Calculated properties

| compound | space group | functional | computed least direct gap by G0W0 with spin-orbit coupling [eV] | computed excess of the least direct gap over the band gap by G0W0 with spin-orbit coupling [eV] |
|---|---|---|---|---|
| Si2C2H3Cl5 | P-1 | G0W0@r²SCAN | 8.22 | 0.06 |
| KCaAl2F9 | C2221 | G0W0@r²SCAN | 12.59 | 0.00 |
| Zn3Al2S6 | C2 | G0W0@r²SCAN (with r²SCAN's spin-orbit coupling added) | 4.31 | 0.00 |
| Sr3(AsO4)2 (strontium arsenate) | R-3m | G0W0@r²SCAN (with r²SCAN's spin-orbit coupling added) | 7.38 | 0.06 |
| MgBe2Te3 | Cmc21 | G0W0@r²SCAN (with r²SCAN's spin-orbit coupling added) | 3.70 | 0.19 |
| Mg2ZnO3 | Immm | G0W0@r²SCAN (with r²SCAN's spin-orbit coupling added) | 6.36 | 0.72 |
| BaZnS2 | Pnma | G0W0@r²SCAN (with r²SCAN's spin-orbit coupling added) | 3.43 | 0.00 |
| B2AsP | I-42d | G0W0@r²SCAN (with r²SCAN's spin-orbit coupling added) | 2.20 | 0.20 |